DFT results

Q: What does vdW-DF2 give for BiMe3 adsorbed on bare Cu(111) (coverage 1.14 per nm², intact)?
A: The shortest Bi(adsorbate)-Cu(surface) bond length is 2.85 Å.